| crystal | symmetry | functional | remark | energy of formation [eV/atom] |
|---|---|---|---|---|
| C₆H₁₂P₂O₈ | P1̄, no. 2 | DFT-LDA | doubtful: it includes the strain energy of another functional's geometry | -0.8 |